formula	space group	observed	method	remark	result
Th3N4	R-3m	formation enthalpy -1.914 eV/atom (298 K)	r2SCAN+rVV10	-	formation energy from the elements -1.90 eV atom⁻¹
Ga3Nb2Zr3B(10-10) surface	P63/mcm, hexagonal	-	DFT (r2SCAN)	-	E_vac − E_F 4.96 eV
Sr4PNI2	P2/m	-	DFT (r2SCAN)	-	formation energy from the elements -1.44 eV atom⁻¹
CsSiN2H	Immm, orthorhombic	-	r2SCAN+rVV10	-	V/N 16.7 A^3/atom
Sr in 30 nm of Ga18In18N36	-	-	VASP (HSE06 on PBE+U geometries)	-	transition level referenced to the VBM 0.8182 eV; electron-capture barrier energy 0.0597 eV; log₁₀ of the Shockley-Read-Hall (SRH) carrier lifetime -9.32 s; log10 of the IQE at an injection current density of 10 A/cm² -2.56 %
crystal of MoTe2 grown at anion share 0 and a temperature of 800 °C, with antimony doping of 10^20.1 per cm³	-	-	HSE06 defect energies with mass action	in holes, at the solubility limit	log₁₀(doping limit/cm⁻³) 18.44
TiLa3Sb5	P63/mcm, hexagonal	-	r2SCAN+rVV10	-	formation energy from the elements -1.19 eV atom⁻¹
WUO6(01-12) surface	R-3, rhombohedral	-	band alignment in G0W0 (on r2SCAN's bands)	-	G₀W₀ ionisation potential (IP) 9.50 eV; EA (G0W0) 5.86 eV
GaIrHo	Pnma, orthorhombic	-	DFT (r2SCAN)	-	V/N 18.6 A^3/atom
WSe2–WS2 mixed crystal with 5% WS2 and Ta impurities at a density of 10^20.61 cm⁻³ (growth conditions: 1100 °C, anion share 0.8)	-	-	VASP (PBEsol)	-	log10 of the p-type carrier density in 1/cm³ 20.61; acceptor ionization energy 0.0804 eV; dopant chemical potential relative to saturation -0.316 eV
barium hydroxide	P-3m1, trigonal	-	GLLB-SC	-	calculated ΔE_g (smallest vertical gap minus band gap, GLLB-SC) 0.15 eV
Sc2Ba3O5S	P4/mmm, tetragonal	-	DFT (r2SCAN)	-	ρ 5.19 g/cm³; E_coh per atom 6.11 eV atom⁻¹
CaBaLi2H6	P4/mmm, tetragonal	-	r2SCAN, of the electrons alone	-	index of refraction 2.151; birefringence δ 0.001
Sc-segregated Σ5(210) GB in Ag	-	-	our DFT code (PBE)	-	interfacial work of separation 1.42 J/m²; segregation energy of the most weakly bound solute -0.154 eV; grain boundary expansion 0.831 angstrom
β-WB	Cmcm	density 16 g/cm³ (β)	DFT (r2SCAN)	-	ρ 15.57 g/cm³; decomposition energy ΔE_d (compound minus competing phases) 14 meV/atom; DOS at the Fermi level 0.37 per eV per atom
AlNi3Pu2	R-3m, rhombohedral	-	DFT (r2SCAN)	-	ρ 12.14 g/cm³; decomposition energy ΔE_d (compound minus competing phases) 34 meV/atom; E_coh per atom 4.39 eV atom⁻¹; DOS at the Fermi level 1.13 per eV per atom